Calculated properties

Crystal & Symmetry & Functional & Remark & ΔE_mix vs. C2 TiNiAl6 and C2 TaNiAl6 [meV/atom] \\
\hline
Ta2TiNi3Al18 & #5 & TM & doubtful: it includes the strain energy of another functional's geometry & 1.011 \\